DFT results

InGaBAlP4 (Pm), -2.4% uniaxial strain along [001]
functional: DFT-HSE06
lowest optical phonon at the zone centre (negative if imaginary): 68.41 cm⁻¹